With r2SCAN, we obtain for the (100) surface plane of Na4Mg4RuBi3 intermetallic (space group P-1) an adsorption energy of intact CH4 (r²SCAN) of -0.09 eV.

Calculations on the (010) surface plane of Ag2 Cd1 S1 Se3 Si1 (space group Cm) with r2SCAN yield an adsorption energy of intact CH4 (r²SCAN) of -0.16 eV.

With r2SCAN, we obtain for the (201) surface plane of thorium rhodium arsenide (ThRh2As) (space group Pnma) an adsorption energy of intact CH4 (r²SCAN) of -0.23 eV.

With r2SCAN, we obtain for the (0001) surface plane of Zr5Bi3 intermetallic (space group P63/mcm) an adsorption energy of intact CH4 (r²SCAN) of -0.20 eV.